DFT results

crystal	space group	theory	remark	result	measured
MnPt3	I4/mmm	DFT-r2SCAN	-	K_0 223 GPa	-
SnS2	R-3m	r2SCAN+rVV10	-	electron band mass 0.52 m0	-
CuNiMnO4	Imma	r2SCAN+U	-	EFG tensor eigenvalue V_zz for Cu -22.3 ×10²¹ V/m²; Cu-site field-gradient asymmetry parameter 0.12; magnitude of the Cu quadrupole coupling constant 119 MHz; position of the highest-frequency peak in the copper NQR spectrum 59.4 MHz; EFG tensor eigenvalue V_zz for Ni 2.72 ×10²¹ V/m²; Ni-site field-gradient asymmetry parameter 0.30	-
Li4CrO(PO4)2	P-1	r2SCAN+U	-	nearest-neighbour P–O distance 1.51 Å; nearest-neighbour Cr–O distance 1.77 Å; nearest-neighbour Li–O distance 1.80 Å	-
La4Ti3O12	P-1	r2SCAN shifted to the HSE06 gap	-	n(589 nm) at 39° from the b axis 2.24; n (λ = 589 nm, E at 12° to a) 2.28; refractive index at 589 nm at 38° to the c axis 2.32	-
La2PtCuSi4	Amm2	DFT-r2SCAN	-	volume per atom 19 Å^3/atom	-
BiIn2TeO8	Cmmm	DFT-r2SCAN	-	ε_2 at 0.5 eV excluding the intraband (Drude) term 0.00; ε_2 at 0.75 eV excluding the intraband (Drude) term 0.00; ε_2 at 1 eV excluding the intraband (Drude) term 0.00; ε_2 at 1.25 eV excluding the intraband (Drude) term 0.00; ε_2 at 1.5 eV excluding the intraband (Drude) term 0.05; ε_2 at 2 eV excluding the intraband (Drude) term 0.82	-
TbB2	P6/mmm	DFT-r2SCAN	-	rigidity modulus 153 GPa; Young's modulus E 352 GPa; Poisson's ratio σ 0.15; density ρ 8.13 g/cm³; bulk modulus under hydrostatic loading 168 GPa; A^U 0.05	density = 8.34 g/cm³ (AlB2 type, calculated from lattice constants)
Mg2Pd5Pt4	P-1	DFT-r2SCAN	-	elastic modulus c44 60.6 GPa; elastic modulus c55 73.3 GPa; elastic modulus c66 51.8 GPa; elastic modulus c14 7.1 GPa; elastic modulus c15 -6.4 GPa; elastic modulus c16 21.0 GPa	-
ScAu4ZnAl2	R-3m	DFT-r2SCAN	-	resistivity × MFP, worst axis 12.2 ×10⁻¹⁶ Ω m²	-
MnIrO4	Cmmm	r2SCAN+U	-	ε_2 at 3 eV excluding the intraband (Drude) term 6.0; ε_2 at 5 eV excluding the intraband (Drude) term 5.3	-
PdSe	R3m	DFT-r2SCAN	metallic, and in good metals electrons carry most of the heat	Pugh's ratio B/G 3.06; longitudinal sound velocity 4.27 km s⁻¹; transverse elastic wave velocity v_t 2.03 km s⁻¹; average acoustic velocity 2.29 km s⁻¹; Θ_D 254 K; theoretical minimum κ_L 0.65 W/m-K	-
Ca4Ga2Sn5	P2/m	DFT-r2SCAN	-	Bader partial charge averaged over Ca sites 1.31 e; Bader partial charge averaged over Ga sites -0.70 e; Bader partial charge averaged over Sn sites -0.77 e	-
Ca4ScTa3N8	R-3m	DFT-r2SCAN	-	nearest-neighbour Ta–N distance 2.15 Å; nearest-neighbour Sc–N distance 2.23 Å; nearest-neighbour Ca–N distance 2.40 Å	-
NaTl4In3Br8	R-3m	r2SCAN+rVV10 shifted to the HSE06 gap	-	calculated onset energy in excess of the band gap E_g 0.15 eV; threshold energy for direct absorption of 10 per micrometer 3.10 eV; optical absorption coefficient for vertical transitions at a wavelength of 589 nm 0.81 per μm; ideal solar cell efficiency η (thickness L = 0.5 μm, direct absorption) 19.4 %	-
K2Al2As2O7	P-3m1	r2SCAN shifted to the HSE06 gap	-	threshold energy for direct absorption of 1 per micrometer 5.73 eV; calculated onset energy in excess of the band gap E_g 0.07 eV; threshold energy for direct absorption of 10 per micrometer 5.84 eV; optical absorption coefficient for vertical transitions at a wavelength of 589 nm 0.00 per μm; ideal solar cell efficiency η (thickness L = 0.5 μm, direct absorption) 0.0 %	-